Calculations on gaseous [LiF]2 (name: lithium fluoride dimer) with binary-encounter-Bethe (BEB) theory on Hartree-Fock orbitals with an ωB97M-V threshold (remark: not checked against measurements; its ionization threshold is unsure) yield a total electron-impact ionization cross section at 200 eV of 4.40 Å², a total electron-impact ionization cross section at 500 eV of 2.86 Å² and a total electron-impact ionization cross section at 1000 eV of 1.81 Å².

With binary-encounter-Bethe (BEB) theory on Hartree-Fock orbitals with an ωB97M-V threshold, we obtain for gaseous SiO2 (name: silicon dioxide) (remark: not checked against measurements) a total electron-impact ionization cross section at 200 eV of 4.43 Å², a total electron-impact ionization cross section at 500 eV of 2.73 Å² and a total electron-impact ionization cross section at 1000 eV of 1.69 Å².

With binary-encounter-Bethe (BEB) theory on Hartree-Fock orbitals with an ωB97M-V threshold, we obtain for gaseous SF5Cl (name: chloropentafluorosulfur) (remark: not checked against measurements) a total electron-impact ionization cross section at 200 eV of 8.65 Å², a total electron-impact ionization cross section at 500 eV of 5.69 Å² and a total electron-impact ionization cross section at 1000 eV of 3.62 Å².

With binary-encounter-Bethe (BEB) theory on Hartree-Fock orbitals with an ωB97M-V threshold, we obtain for gaseous SiF2(OH)2 (name: difluorodihydroxysilane) (remark: not checked against measurements) a total electron-impact ionization cross section at 200 eV of 6.50 Å², a total electron-impact ionization cross section at 500 eV of 4.23 Å² and a total electron-impact ionization cross section at 1000 eV of 2.68 Å².